Calculations on ordered Sn$_{0.25}$Ge$_{0.75}$ (R-3m, no. 166) (uniaxially strained by +3% along [11-20]) with SevenNet-l3i5 (machine-learned potential) yield a lowest ω$_{opt}$(Γ) (< 0 if imaginary) of 34.09 cm-1.
With HSE, we obtain for CsTlCu2Br4 (I222) (remark: doubtful: it relaxed to a cell whose proportions differ from the given one's by over 8%) a calculated E$_{gap}$ of 4.16 eV.
With HSE, we obtain for Si$_2$ZrTiO$_8$ (Imm2, no. 44) a V/N of 9.6 Å³ per atom.
Calculations on PdTiZr (P4/mmm, no. 123) with GGA-PBEsol yield a single-crystal elastic constant C33 of 161.0 GPa, a single-crystal elastic constant C44 of 75.29 GPa, a direction-averaged ω$_p$ of 3.841 eV, an ab-plane unscreened plasma frequency of 4.064 eV, a ħω_p,c of 3.349 eV and a ρ × λ (directional average) of 13.52 10⁻¹⁶ Ω m².
Calculations on Ga$_2$InAsSb$_2$ (P3m1, no. 156) (-3% isotropic strain within the (10-10) plane) with r²SCAN yield a lattice parameter c of 10.35 angstrom, a theoretical density of 5.699 g cm⁻³, a mean nearest-neighbour distance of 2.582 angstrom, a distance from gallium to the closest atom in its first coordination shell of 2.551 angstrom, a longest Ga–neighbour distance in the first coordination sphere of 2.646 angstrom and a lattice strain perpendicular to the (10-10) planes of 2.243 %.
Calculations on wurtzite magnesium selenide (P6$_3$mc, no. 186) (+2.4% (10-10) biaxial strain, out-of-plane dimension fixed) with r²SCAN yield an elastic strain energy of 9.976 meV/atom and a mean in-plane stress σ$_∥$ (positive = tensile) of 2.465 GPa.
Calculations on Cu$_2$NiLa (R3m, no. 160) with HSE yield an enthalpy of formation of -0.18 eV per atom.
With r²SCAN, we obtain for NiIrBa$_2$O$_6$ (Fm-3m, no. 225) (+3% isotropic strain within the (001) plane) (remark: without LO-TO splitting) a highest optical phonon frequency at Γ of 706 cm-1.
With r²SCAN, we obtain for TlSe-type In$_{0.5}$Ga$_{0.5}$Te (remark: without LO-TO splitting) a highest optical phonon frequency at Γ of 226 cm-1.
Calculations on Ir$_7$Ru (Fm-3m, no. 225) with HSE yield a Voigt–Reuss–Hill shear modulus of 279.3 GPa, a Hill Young's modulus E$_H$ of 677.4 GPa, a single-crystal elastic constant C11 of 688.4 GPa, a single-crystal elastic constant C12 of 245.3 GPa, a single-crystal elastic constant C44 of 326.1 GPa and a Poisson's ratio from the Hill-averaged bulk and shear moduli of 0.213.
With rVV10, we obtain for skippenite (Bi2Se2Te) (R-3m) (+0.75% biaxial strain in the (0001) plane) a lowest ω$_{opt}$(Γ) (< 0 if imaginary) of 40.80 cm-1.
With r²SCAN, we obtain for Mg$_3$BAsO$_3$ (P6$_3$/mmc, no. 194) a harmonic mean of the directional hole effective masses of 0.284 mₑ.